Within r2SCAN meta-GGA, an O atom (bonded to 1 In, 2 Ga and 1 Zn; 3.25 Å from the defect) at an O vacancy holding one H (charge +1; as H on metal; the missing O was bonded to 2 In and 1 Zn; nearest metals In at 2.1 Å, In at 2.1 Å, Zn at 2.3 Å, Ga at 2.9 Å and Zn at 3.1 Å) in amorphous InGaZnO4 (remark: not checked against measurements; a learned potential made the glass; the structure isn't a minimum in HSE06; without the cell's charged background, about 0.2 eV higher per unit of positive charge; with the core hole its sign may differ) is found to have an initial-state ΔBE(O 1s) vs. the O mean in the defect-free film of 0.33 eV and an initial-state contribution to the O 1s binding energy shift, referenced to the same atom with no defect present of 0.07 eV.

Within r2SCAN meta-GGA, an O atom (bonded to 3 In and 1 Ga; 3.29 Å from the defect) at interstitial H (charge +1; as a hydroxyl; nearest metals In at 2.6 Å, In at 2.7 Å, In at 2.8 Å, Ga at 2.8 Å and In at 3.0 Å) in amorphous In-Ga-Zn-O (In:Ga:Zn = 3:1:1) (remark: not checked against measurements; a learned potential made the glass; without the cell's charged background, about 0.2 eV higher per unit of positive charge; with the core hole its sign may differ) is found to have an initial-state ΔBE(O 1s) vs. the O mean in the defect-free film of 0.34 eV and an initial-state contribution to the O 1s binding energy shift, referenced to the same atom with no defect present of 0.03 eV.

Within r2SCAN meta-GGA, an O atom (bonded to 3 Ga; 3.72 Å from the defect) at an O vacancy holding two H (charge +2; as one H on metal and a hydroxyl; the missing O was bonded to 3 Ga; nearest metals Ga at 1.8 Å, Ga at 1.9 Å, Ga at 2.2 Å, Ga at 2.8 Å and Ga at 2.9 Å) in glassy Ga2O3 (remark: not checked against measurements; a learned potential made the glass; without the cell's charged background, about 0.2 eV higher per unit of positive charge; with the core hole its sign may differ) is found to have an initial-state ΔBE(O 1s) vs. the O mean in the defect-free film of 0.11 eV and an initial-state contribution to the O 1s binding energy shift, referenced to the same atom with no defect present of 0.11 eV.

Within r2SCAN meta-GGA, an O atom (bonded to 3 In; 3.14 Å from the defect) at interstitial H (charge -1; as a hydroxyl; nearest metals Zn at 2.5 Å, In at 2.6 Å, In at 2.6 Å, In at 3.0 Å and In at 3.3 Å) in amorphous In-Ga-Zn-O (In:Ga:Zn = 10:1:1) (remark: not checked against measurements; a learned potential made the glass; it may ionize in a larger cell; metals trap two of the electrons, and in HSE06 such forms are almost never as stable as charge +1; without the cell's charged background, about 0.2 eV higher per unit of positive charge; with the core hole its sign may differ) is found to have an initial-state ΔBE(O 1s) vs. the O mean in the defect-free film of -0.19 eV and an initial-state contribution to the O 1s binding energy shift, referenced to the same atom with no defect present of -0.44 eV.